Relaxed structures from a DFT study of interstitial O near the interface of SiO2 on Si(111)

They can include metastable forms and reference structures, such as a clean host or a free molecule. Learned potentials proposed many of the starting structures, and made any amorphous part.

A periodic cell (H6O86Si182), relaxed in r2SCAN:
274
Lattice="11.5491 0 0 0 13.3358 0 -0.2515 0.7446 30.4363" pbc="T T T"
Si 7.611 0.184 0.641
Si 9.542 3.617 0.581
Si 11.448 0.261 0.679
Si 1.978 3.441 0.707
Si 0.032 6.881 0.72
Si 3.751 6.937 0.746
Si 1.861 10.266 0.708
Si 5.615 10.324 0.672
Si 9.591 10.255 0.659
Si 3.796 0.379 0.763
Si 5.68 3.592 0.805
Si 7.626 6.845 0.854
Si 7.596 9.16 1.341
Si 7.646 2.447 1.391
Si 11.474 2.495 1.411
Si 1.862 12.511 1.422
Si 1.9 5.703 1.476
Si 9.615 5.798 1.497
Si 11.497 9.123 1.466
Si 3.761 9.154 1.521
Si 5.677 12.507 1.502
Si 9.546 12.463 1.469
Si 5.66 5.81 1.57
Si 3.828 2.489 1.738
Si 7.619 9.149 3.746
Si 7.645 2.458 3.781
Si 11.48 2.481 3.797
Si 1.874 5.759 3.841
Si 9.59 5.792 3.847
Si 11.481 9.129 3.821
Si 1.855 12.487 3.8
Si 9.55 12.469 3.824
Si 5.685 5.81 3.903
Si 3.779 9.145 3.864
Si 5.693 12.484 3.856
Si 3.795 2.475 4.03
Si 9.559 1.359 4.6
Si 7.64 4.685 4.594
Si 11.493 4.678 4.644
Si 1.852 8.003 4.602
Si 5.714 8.047 4.627
Si 9.538 8.033 4.589
Si 3.762 11.373 4.634
Si 7.623 11.352 4.6
Si 11.481 11.36 4.595
Si 1.828 1.351 4.65
Si 5.743 1.353 4.67
Si 3.78 4.706 4.721
Si 1.835 1.348 7.01
Si 5.728 1.349 7.014
Si 9.555 1.358 6.965
Si 3.783 4.7 7.049
Si 7.641 4.694 6.955
Si 11.488 4.687 6.993
Si 1.855 8.013 6.96
Si 5.714 8.041 6.986
Si 9.548 8.03 6.962
Si 3.771 11.366 6.993
Si 7.631 11.35 6.965
Si 11.476 11.359 6.957
Si 1.838 10.235 7.747
Si 7.644 0.229 7.772
Si 11.456 0.233 7.78
Si 3.779 0.251 7.787
Si 1.85 3.575 7.792
Si 5.728 3.581 7.765
Si 9.552 3.581 7.753
Si 3.782 6.929 7.778
Si 7.629 6.915 7.768
Si 11.476 6.918 7.756
Si 9.556 10.249 7.763
Si 5.703 10.259 7.775
Si 1.853 3.579 10.139
Si 5.737 3.58 10.109
Si 9.553 3.587 10.103
Si -0.062 6.92 10.119
Si 3.783 6.917 10.127
Si 7.629 6.92 10.136
Si 1.831 10.228 10.102
Si 5.705 10.257 10.135
Si 9.559 10.254 10.131
Si 7.633 13.565 10.126
Si 11.451 13.567 10.139
Si 3.778 0.249 10.154
Si -0.089 2.467 10.889
Si 3.804 2.499 10.89
Si 7.65 2.45 10.898
Si 1.86 5.803 10.921
Si 5.699 5.791 10.912
Si 9.564 5.812 10.893
Si -0.087 9.127 10.948
Si 3.764 9.141 10.885
Si 7.636 9.151 10.918
Si 1.834 12.443 10.883
Si 5.706 12.471 10.945
Si 9.528 12.464 10.965
Si 7.669 2.445 13.25
Si -0.083 2.467 13.232
Si 3.822 2.525 13.235
Si 9.58 5.816 13.244
Si 3.755 9.137 13.227
Si 1.82 12.428 13.228
Si 1.869 5.801 13.285
Si 5.697 5.779 13.271
Si -0.099 9.12 13.329
Si 7.643 9.158 13.281
Si 5.7 12.473 13.315
Si 9.5 12.473 13.341
Si 1.888 1.355 13.834
Si 5.697 8.03 13.938
Si 5.718 1.393 14.039
Si -0.063 4.679 14.039
Si 7.667 4.676 13.961
Si 3.751 11.344 14.03
Si 9.578 1.368 14.135
Si 1.859 8.019 14.074
Si 9.512 8.001 14.138
Si 11.419 11.357 14.082
Si 3.771 4.715 14.17
Si 7.587 11.344 14.199
Si 1.935 1.336 16.114
Si 5.696 8.032 16.248
Si 7.703 4.642 16.282
Si 5.718 1.411 16.386
Si -0.036 4.676 16.391
Si 1.862 8.015 16.436
Si 3.705 11.33 16.376
Si 11.353 11.351 16.445
Si 9.619 1.382 16.535
Si 9.478 7.939 16.535
Si 3.776 4.726 16.604
Si 7.54 11.326 16.624
Si 3.797 13.571 17.031
Si 1.83 3.444 17.136
Si 1.729 10.256 17.128
Si 0.096 13.606 17.085
Si 5.792 3.649 17.18
Si 7.457 6.791 17.155
Si -0.062 6.883 17.19
Si 5.538 10.153 17.242
Si 7.61 13.639 17.19
Si 9.61 3.638 17.294
Si 3.856 7.035 17.284
Si 9.468 10.147 17.349
H 3.737 13.602 18.51
O 0.643 13.771 18.647
O 1.593 2.993 18.723
O 6.951 6.504 18.722
O 7.431 0.555 18.815
O 6.088 3.931 18.792
O 1.536 10.3 18.758
O 9.709 3.819 18.945
O 4.182 7.409 18.882
O 5.2 9.863 18.851
O 9.491 9.909 18.999
Si 1.283 1.63 19.543
Si 0.166 6.722 19.515
Si 6.56 5.223 19.663
H 1.265 5.786 19.847
Si 4.51 8.726 19.805
O 10.31 6.13 20.143
O 0.548 8.207 20.093
Si 1.555 9.479 20.146
O 7.959 11.69 20.094
Si 8.063 13.295 20.162
O 2.624 1.126 20.291
Si 9.497 4.722 20.292
O 9.608 13.734 20.286
O 3.089 9.115 20.449
Si 8.869 10.393 20.415
O 7.906 4.905 20.489
O 0.177 1.908 20.683
O 5.34 5.502 20.699
O 5.473 8.598 21.113
O 7.931 9.309 21.158
O 1.108 10.48 21.313
Si 10.743 0.81 21.353
O 10.04 10.747 21.448
O 7.288 13.855 21.433
O 4.853 1.492 21.575
O 9.972 4.011 21.65
Si 3.25 1.525 21.72
O 0.018 12.837 21.789
Si 6.57 9.358 22.042
Si -0.098 11.247 22.026
O 2.761 3.016 22.135
Si 5.225 5.67 22.3
Si 6.151 1.039 22.416
O 6.228 10.889 22.477
O 10.142 1.58 22.64
O 1.388 6.889 22.561
O 6.663 6.299 22.723
O 3.944 6.569 22.758
Si 10.443 3.15 22.919
H 0.524 7.104 22.922
O 2.736 13.836 22.876
O 5.153 4.268 23.098
O 0.432 3.466 23.203
O 6.773 2.254 23.273
O 5.715 13.232 23.448
Si 1.999 3.448 23.506
O 6.705 8.691 23.524
Si 2.549 6.42 23.592
O -0.028 10.916 23.591
Si 6.057 11.72 23.861
O 2.445 4.879 24.039
Si 6.867 7.175 24.049
Si 6.087 3.439 24.112
O 9.688 3.497 24.301
O 9.231 6.002 24.294
Si 2.283 0.775 24.418
O 0.749 13.672 24.626
O 2.358 2.37 24.661
O 4.82 11.191 24.743
O 7.259 4.336 24.771
O 8.368 7.086 24.763
O 7.371 11.733 24.826
O 2.311 10.925 24.928
H 9.868 13.097 24.855
O 2.371 7.213 25
Si 0.726 10.64 24.983
Si 8.818 4.592 25.069
O 5.701 6.722 25.093
O 5.156 2.87 25.306
O 0.572 9.084 25.329
O 3.272 13.313 25.415
Si 3.545 11.724 25.576
Si 11.121 13.121 25.603
Si 1.464 7.98 26.093
O 0.058 11.633 26.072
Si 7.566 11.959 26.422
O 9.106 4.606 26.653
Si 5.69 6.285 26.662
O 7.549 13.527 26.822
O 10.939 0.717 26.899
Si 5.127 3.24 26.885
O 0.351 7.138 26.941
O 8.964 11.276 26.877
O 5.781 4.715 27.012
O 6.998 7.028 27.195
O 2.464 8.625 27.196
O 6.383 11.239 27.227
O 3.784 11.447 27.156
O 4.319 6.776 27.332
O 3.654 3.251 27.521
O 5.968 2.133 27.692
O 10.644 9.368 27.813
O 1.58 1.746 27.923
O 8.54 2.367 27.867
O 10.97 3.176 27.898
Si 9.44 3.692 27.95
Si 7.332 1.323 27.956
Si 3.742 8.099 28.036
O 4.901 9.219 28.012
Si 5.038 10.826 27.978
Si -0.019 1.661 28.051
O 9.465 7.04 28.054
Si 10.906 7.772 28.061
Si 9.319 10.266 28.086
Si 7.973 7.62 28.294
O 8.076 9.233 28.259
Si 2.725 2.609 28.666
O 9.196 4.452 29.358
O 9.468 11.118 29.449
O 7.294 14.024 29.44
O 11.098 1.018 29.47
O 0.003 7.566 29.522
O 3.345 7.737 29.546
O 5.095 11.346 29.499
O 3.555 1.56 29.597
O 2.044 3.805 29.55
O 7.311 7.205 29.691
H 1.636 10.963 29.652
H 5.266 4.351 29.759

A periodic cell (H6O86Si182, charge +1, net moment 1 μB), relaxed in r2SCAN:
274
Lattice="11.5491 0 0 0 13.3358 0 -0.2515 0.7446 30.4363" pbc="T T T"
Si 7.608 0.182 0.632
Si 9.54 3.617 0.574
Si 11.446 0.26 0.67
Si 1.977 3.437 0.698
Si 0.031 6.878 0.711
Si 3.749 6.935 0.737
Si 1.86 10.264 0.699
Si 5.613 10.324 0.663
Si 9.591 10.254 0.651
Si 3.793 0.378 0.754
Si 5.682 3.592 0.797
Si 7.626 6.842 0.847
Si 7.599 9.161 1.338
Si 7.649 2.446 1.388
Si 11.477 2.494 1.409
Si 1.863 12.51 1.419
Si 1.904 5.701 1.475
Si 9.62 5.797 1.497
Si 11.5 9.122 1.462
Si 3.763 9.153 1.517
Si 5.679 12.508 1.502
Si 9.548 12.463 1.467
Si 5.663 5.81 1.567
Si 3.835 2.49 1.734
Si 7.619 9.147 3.74
Si 7.644 2.456 3.775
Si 11.478 2.479 3.792
Si 1.873 5.757 3.837
Si 9.589 5.79 3.843
Si 11.48 9.126 3.815
Si 1.853 12.485 3.794
Si 9.548 12.468 3.819
Si 5.684 5.809 3.898
Si 3.777 9.142 3.858
Si 5.691 12.482 3.852
Si 3.793 2.474 4.023
Si 1.83 1.35 4.649
Si 9.562 1.359 4.6
Si 7.643 4.684 4.593
Si 11.496 4.677 4.644
Si 1.854 8.002 4.602
Si 5.717 8.047 4.626
Si 9.54 8.033 4.59
Si 3.764 11.372 4.633
Si 7.625 11.351 4.6
Si 11.483 11.359 4.594
Si 5.747 1.353 4.669
Si 3.783 4.706 4.721
Si 1.834 1.346 7.007
Si 5.727 1.347 7.011
Si 9.555 1.356 6.963
Si 3.782 4.698 7.047
Si 7.64 4.692 6.953
Si 11.488 4.685 6.991
Si 1.855 8.011 6.957
Si 5.714 8.039 6.983
Si 9.547 8.029 6.96
Si 7.631 11.348 6.962
Si 3.769 11.363 6.991
Si 11.475 11.357 6.953
Si 1.84 10.234 7.748
Si 3.781 0.249 7.787
Si 7.646 0.228 7.773
Si 11.459 0.232 7.781
Si 1.853 3.574 7.793
Si 5.731 3.581 7.766
Si 9.555 3.58 7.754
Si 3.785 6.929 7.778
Si 7.631 6.915 7.769
Si 11.479 6.918 7.757
Si 9.559 10.249 7.764
Si 5.705 10.259 7.776
Si 1.853 3.578 10.139
Si 5.737 3.579 10.108
Si 9.553 3.585 10.103
Si -0.062 6.919 10.118
Si 3.783 6.915 10.126
Si 7.629 6.918 10.135
Si 1.83 10.226 10.102
Si 5.704 10.255 10.135
Si 9.559 10.253 10.13
Si 7.632 13.563 10.125
Si 11.45 13.566 10.139
Si 3.777 0.248 10.152
Si 7.653 2.45 10.901
Si -0.087 2.466 10.891
Si 3.807 2.498 10.893
Si 1.863 5.803 10.923
Si 5.701 5.791 10.915
Si 9.567 5.812 10.896
Si 3.766 9.141 10.888
Si 7.639 9.151 10.921
Si 1.836 12.443 10.886
Si 5.708 12.471 10.947
Si -0.085 9.127 10.952
Si 9.53 12.463 10.969
Si -0.084 2.467 13.232
Si 3.821 2.525 13.235
Si 9.581 5.815 13.244
Si 3.754 9.136 13.227
Si 1.819 12.426 13.229
Si 7.668 2.443 13.251
Si 1.868 5.8 13.286
Si 5.696 5.778 13.272
Si -0.1 9.118 13.33
Si 7.643 9.157 13.281
Si 5.699 12.472 13.316
Si 9.498 12.472 13.342
Si 1.89 1.355 13.838
Si 5.7 8.031 13.941
Si 5.72 1.392 14.044
Si -0.06 4.679 14.043
Si 7.67 4.676 13.965
Si 3.753 11.344 14.034
Si 9.581 1.369 14.141
Si 1.861 8.019 14.08
Si 9.515 8.001 14.144
Si 11.422 11.357 14.089
Si 3.773 4.715 14.175
Si 7.589 11.343 14.204
Si 1.935 1.334 16.117
Si 5.694 8.031 16.249
Si 7.703 4.64 16.283
Si 5.715 1.411 16.389
Si -0.036 4.677 16.393
Si 1.858 8.014 16.439
Si 3.704 11.33 16.377
Si 11.349 11.35 16.449
Si 9.617 1.382 16.538
Si 9.479 7.936 16.538
Si 3.773 4.726 16.607
Si 7.538 11.326 16.626
Si 3.799 13.571 17.038
Si 1.831 3.444 17.143
Si 1.731 10.257 17.135
Si 0.099 13.605 17.092
Si 5.795 3.65 17.186
Si 7.459 6.792 17.161
Si -0.059 6.883 17.2
Si 5.54 10.154 17.248
Si 7.611 13.641 17.197
Si 9.614 3.64 17.302
Si 3.858 7.037 17.29
Si 9.469 10.145 17.356
H 3.737 13.601 18.517
O 0.646 13.772 18.649
O 1.592 2.994 18.725
O 6.95 6.505 18.722
O 7.43 0.557 18.817
O 6.09 3.933 18.794
O 1.538 10.303 18.761
O 9.711 3.822 18.949
O 4.184 7.411 18.884
O 5.198 9.864 18.852
O 9.49 9.904 19
Si 0.169 6.725 19.528
Si 1.283 1.632 19.55
Si 6.56 5.226 19.669
Si 4.511 8.727 19.812
H 1.272 5.792 19.855
O 10.312 6.132 20.146
O 0.545 8.214 20.093
O 7.961 11.69 20.084
Si 1.556 9.484 20.153
Si 8.063 13.295 20.166
O 2.625 1.127 20.292
Si 9.499 4.725 20.3
O 9.608 13.735 20.285
Si 8.869 10.395 20.417
O 7.908 4.908 20.49
O 3.089 9.115 20.45
O 0.172 1.911 20.683
O 5.338 5.506 20.698
O 5.475 8.599 21.115
O 7.931 9.311 21.159
O 1.11 10.487 21.316
Si 10.74 0.813 21.357
O 10.043 10.751 21.444
O 7.287 13.85 21.435
O 4.854 1.492 21.573
Si 3.252 1.526 21.723
O 9.971 4.013 21.655
O 0.017 12.842 21.79
Si 6.571 9.361 22.046
Si -0.098 11.253 22.029
O 2.762 3.017 22.135
Si 5.222 5.674 22.301
Si 6.151 1.04 22.417
O 6.226 10.892 22.475
O 10.136 1.582 22.641
O 1.381 6.895 22.561
O 6.661 6.303 22.721
O 3.94 6.573 22.753
Si 10.443 3.15 22.925
H 0.521 7.11 22.931
O 2.736 13.837 22.877
O 5.151 4.271 23.096
O 0.432 3.461 23.204
O 6.774 2.257 23.269
Si 2 3.449 23.506
O 6.708 8.693 23.526
O 5.713 13.235 23.451
Si 2.545 6.424 23.588
O -0.032 10.92 23.593
Si 6.054 11.722 23.86
O 2.442 4.883 24.036
Si 6.866 7.177 24.049
Si 6.088 3.442 24.108
O 9.689 3.498 24.306
O 9.232 6.006 24.297
Si 2.283 0.778 24.419
O 0.748 13.677 24.625
O 2.361 2.373 24.662
O 4.817 11.191 24.743
O 7.258 4.341 24.767
O 8.363 7.081 24.772
O 7.369 11.732 24.824
H 9.866 13.098 24.848
O 2.307 10.924 24.927
O 2.371 7.219 24.996
Si 0.722 10.642 24.984
Si 8.816 4.594 25.067
O 5.697 6.724 25.09
O 5.159 2.871 25.303
O 0.565 9.086 25.329
O 3.268 13.314 25.417
Si 3.542 11.724 25.574
Si 11.118 13.123 25.596
Si 1.462 7.983 26.088
O 0.056 11.637 26.072
Si 7.565 11.958 26.418
O 9.097 4.605 26.654
Si 5.686 6.287 26.658
O 7.548 13.526 26.821
O 10.931 0.72 26.894
Si 5.129 3.242 26.879
O 0.351 7.137 26.938
O 8.962 11.275 26.875
O 5.781 4.719 27.012
O 6.989 7.038 27.195
O 2.459 8.628 27.194
O 6.384 11.236 27.228
O 3.782 11.446 27.154
O 4.314 6.776 27.33
O 3.655 3.252 27.517
O 5.97 2.138 27.692
O 10.645 9.367 27.815
O 1.578 1.745 27.919
O 8.542 2.363 27.879
O 10.97 3.179 27.9
Si 9.438 3.692 27.946
Si 7.33 1.322 27.951
Si -0.022 1.662 28.042
O 9.463 7.04 28.048
Si 3.737 8.099 28.03
O 4.897 9.219 28.02
Si 5.035 10.826 27.973
Si 10.905 7.77 28.053
Si 9.32 10.266 28.082
Si 7.973 7.621 28.289
O 8.078 9.234 28.27
Si 2.724 2.608 28.655
O 9.197 4.455 29.357
O 9.473 11.121 29.446
O 7.287 14.02 29.437
O 11.098 1.018 29.465
O 2.045 3.802 29.547
O 0 7.561 29.518
O 3.339 7.733 29.542
O 5.093 11.35 29.496
O 3.553 1.56 29.592
H 1.635 10.963 29.644
O 7.316 7.198 29.69
H 5.269 4.349 29.752

A periodic cell (H6O86Si182, charge -2), relaxed in r2SCAN:
274
Lattice="11.5491 0 0 0 13.3358 0 -0.2515 0.7446 30.4363" pbc="T T T"
Si 7.622 0.287 0.545
Si 9.492 3.601 0.548
Si 9.641 10.325 0.641
Si 5.688 10.398 0.605
Si 11.499 0.288 0.714
Si 0.037 6.88 0.746
Si 1.877 10.303 0.702
Si 3.797 0.426 0.784
Si 1.935 3.485 0.801
Si 3.737 6.91 0.754
Si 5.671 3.624 0.865
Si 7.604 6.847 0.851
Si 7.637 9.187 1.289
Si 11.434 2.521 1.44
Si 3.811 9.179 1.411
Si 9.54 12.534 1.435
Si 7.626 2.48 1.451
Si 9.604 5.795 1.467
Si 11.515 9.146 1.451
Si 1.889 12.533 1.47
Si 5.715 12.57 1.463
Si 1.889 5.734 1.565
Si 5.649 5.834 1.621
Si 3.813 2.523 1.783
Si 7.635 9.175 3.707
Si 7.641 2.489 3.817
Si 11.463 2.501 3.816
Si 9.584 5.805 3.827
Si 11.491 9.148 3.81
Si 3.8 9.166 3.788
Si 1.869 12.502 3.829
Si 5.704 12.515 3.822
Si 9.556 12.502 3.796
Si 1.869 5.786 3.903
Si 5.686 5.837 3.941
Si 3.792 2.497 4.065
Si 9.552 1.378 4.621
Si 7.643 4.712 4.618
Si 1.872 8.042 4.595
Si 5.725 8.085 4.614
Si 9.542 8.05 4.57
Si 3.787 11.382 4.616
Si 7.631 11.377 4.575
Si 11.478 11.382 4.589
Si 1.819 1.373 4.663
Si 5.742 1.369 4.683
Si 11.478 4.698 4.662
Si 3.781 4.728 4.753
Si 9.547 8.045 6.949
Si 7.632 11.369 6.946
Si 1.827 1.365 7.017
Si 5.724 1.363 7.02
Si 9.55 1.376 6.979
Si 7.64 4.717 6.971
Si 11.478 4.704 7.005
Si 1.863 8.04 6.954
Si 5.716 8.067 6.979
Si 3.778 11.374 6.981
Si 11.472 11.375 6.952
Si 3.78 4.718 7.071
Si 1.838 10.256 7.746
Si 7.639 0.243 7.773
Si 11.45 0.247 7.787
Si 3.774 0.262 7.78
Si 1.843 3.591 7.801
Si 5.726 3.598 7.771
Si 9.546 3.6 7.772
Si 7.628 6.938 7.774
Si 11.479 6.938 7.751
Si 3.785 6.953 7.782
Si 5.709 10.28 7.778
Si 9.551 10.264 7.755
Si 3.77 0.261 10.144
Si 1.845 3.591 10.144
Si 5.728 3.595 10.11
Si 9.545 3.606 10.119
Si -0.066 6.929 10.116
Si 3.779 6.931 10.13
Si 7.625 6.932 10.144
Si 1.825 10.238 10.1
Si 5.705 10.271 10.137
Si 9.549 10.264 10.124
Si 7.625 13.58 10.122
Si 11.443 13.581 10.142
Si 3.797 2.51 10.892
Si 7.637 2.467 10.898
Si 11.45 2.482 10.897
Si 1.856 5.812 10.93
Si 5.691 5.803 10.923
Si 9.561 5.83 10.919
Si 11.45 9.132 10.94
Si 3.762 9.155 10.885
Si 7.632 9.159 10.927
Si 1.828 12.454 10.874
Si 5.699 12.489 10.938
Si 9.517 12.475 10.959
Si -0.098 2.481 13.237
Si 3.811 2.533 13.237
Si 7.647 2.466 13.244
Si 3.752 9.144 13.223
Si 1.812 12.432 13.21
Si 1.864 5.802 13.297
Si 5.682 5.783 13.285
Si 9.575 5.832 13.281
Si 11.428 9.114 13.316
Si 7.634 9.154 13.289
Si 5.69 12.493 13.301
Si 9.485 12.484 13.329
Si 1.874 1.358 13.816
Si 5.707 1.407 14.048
Si 7.653 4.691 13.984
Si 5.687 8.031 13.957
Si 3.748 11.354 14.009
Si 11.408 11.352 14.039
Si 9.548 1.387 14.118
Si -0.065 4.684 14.075
Si 1.846 8.029 14.055
Si 3.761 4.712 14.203
Si 9.497 8.017 14.195
Si 7.569 11.348 14.172
Si 1.904 1.313 16.088
Si 7.683 4.657 16.308
Si 5.677 8.014 16.27
Si 3.707 11.339 16.345
Si 5.704 1.422 16.397
Si -0.026 4.672 16.436
Si 1.846 8.03 16.405
Si 11.332 11.338 16.382
Si 9.564 1.409 16.505
Si 9.458 7.956 16.62
Si 7.507 11.319 16.577
Si 3.759 4.704 16.654
Si 0.014 13.592 16.986
Si 3.78 13.575 17.008
Si 1.731 10.278 17.081
Si 1.823 3.38 17.174
Si 5.796 3.648 17.241
Si 7.423 6.784 17.231
Si -0.049 6.898 17.205
Si 5.514 10.141 17.24
Si 7.588 13.615 17.175
Si 9.591 3.669 17.316
Si 3.812 7.032 17.285
Si 9.446 10.211 17.351
H 3.724 13.606 18.484
O 0.44 13.702 18.559
O 1.627 2.81 18.716
O 1.617 10.345 18.703
O 6.137 3.897 18.842
O 6.873 6.475 18.771
O 5.182 9.851 18.841
O 7.435 13.785 18.795
O 4.071 7.435 18.877
O 9.677 3.905 18.95
O 9.471 10.225 19.002
Si 1.176 1.458 19.516
Si 0.128 6.845 19.542
Si 6.521 5.2 19.766
Si 4.484 8.723 19.815
H 1.173 5.9 20.005
O 10.204 6.301 20.034
O 0.519 8.351 20.046
Si 1.567 9.598 20.136
O 2.396 0.625 20.172
Si 7.997 13.365 20.242
Si 9.512 4.835 20.302
O 7.817 11.759 20.402
O 9.556 13.704 20.358
O 3.096 9.211 20.476
Si 8.824 10.487 20.474
O 0.067 1.853 20.598
O 7.915 4.959 20.558
O 5.252 5.445 20.73
O 5.508 8.459 21.033
O 7.977 9.216 20.979
O 1.057 10.698 21.181
O 7.258 0.905 21.346
O 4.698 1.078 21.334
Si 10.626 0.906 21.447
Si 3.099 1.209 21.517
O 10.003 10.754 21.531
O 2.553 2.705 21.581
O 10.221 4.232 21.593
Si 6.743 8.909 21.994
O -0.161 12.933 22.015
Si -0.133 11.325 22.06
Si 5.963 0.833 22.297
Si 4.821 5.32 22.331
O 10.008 1.839 22.608
O 1.561 7.689 22.633
O 4.014 4.058 22.81
O 3.94 6.641 22.806
O 2.666 13.678 22.824
Si 10.691 3.326 22.876
O 6.439 10.196 22.908
O 5.911 12.692 22.91
O 0.685 3.108 23.024
Si 2.355 3.549 23.038
O 6.301 5.297 22.992
O 7.16 7.746 23.02
H 0.808 8.064 23.097
O 1.874 5.12 23.371
O 6.071 1.911 23.458
Si 2.446 6.606 23.479
O 0.096 10.833 23.565
Si 6.945 6.426 23.924
Si 6.176 11.455 23.878
O 10.117 4.01 24.225
Si 2.402 0.925 24.33
O 2.699 2.498 24.309
O 8.375 5.987 24.542
O 4.848 11.207 24.742
O 7.634 3.525 24.761
O 0.892 13.879 24.766
Si 6.46 2.437 24.924
O 7.397 11.743 24.914
H 9.991 13.271 24.85
Si 0.793 10.664 25.005
O 2.361 11.006 25.016
Si 8.845 4.512 25.062
O 5.847 6.616 25.106
O 2.303 7.057 25.06
O 3.409 13.428 25.324
O 0.642 9.1 25.364
O 5.159 3.168 25.573
Si 3.623 11.843 25.564
Si 11.235 13.235 25.619
O 6.949 1.31 25.933
O 0.069 11.691 26.017
Si 1.439 7.909 26.115
Si 7.562 11.702 26.536
O 9.185 4.606 26.65
Si 5.835 6.408 26.698
O 8.99 10.969 26.831
O 0.289 7.086 26.935
O 11.039 0.707 26.992
O 6.384 10.73 27.094
Si 5.207 3.474 27.154
O 7.074 7.332 27.155
O 3.901 11.589 27.153
O 5.998 4.907 27.269
O 4.432 6.932 27.273
O 2.396 8.533 27.268
O 7.536 12.997 27.458
Si 7.258 1.299 27.655
O 8.606 2.25 27.65
O 3.717 3.596 27.77
O 1.659 1.94 27.854
Si 9.403 3.601 27.903
O 10.739 9.308 27.933
O 5.961 2.323 27.974
O 10.969 3.192 27.992
Si 5.061 10.821 27.989
Si 0.074 1.721 28.077
Si 10.934 7.699 28.126
Si 3.681 8.057 28.115
O 9.473 7.007 28.175
Si 9.427 10.229 28.183
Si 8.004 7.648 28.398
O 4.633 9.317 28.372
O 8.225 9.23 28.642
Si 2.729 2.774 28.726
O 9.07 4.318 29.343
O 7.36 0.981 29.402
O 9.626 11.223 29.443
O 5.318 11.51 29.434
O -0.22 1.043 29.518
O 3.489 1.657 29.644
O 1.953 3.882 29.647
O 0.075 7.457 29.566
O 3.295 7.47 29.567
H 1.608 11.054 29.646
O 7.229 7.12 29.706
H 5.258 4.409 29.828
